First-principles data

According to PBEsol ΔSCF on r2SCAN+rVV10 geometries, a surface Ru atom (bonded to O and 9 Ru, and to O of the adsorbate; 1.1 Å below the adsorbate-free surface's top heavy atom) beside the adsorbed product of the step MeOH → OMe* + H* (MeOH dissociates at a bond to H) on (0001) face of ruthenium with 25% of its hcp hollows filled by oxygen in a 2×2 superstructure (0.99 nm⁻² coverage) (remark: the product may have lower forms) has a Ru 3d5/2 binding energy (referenced to the Fermi level, calibrated to one measured line) of 280.25 eV and a XPS chemical shift of Ru 3d5/2 from the substrate component of 0.26 eV.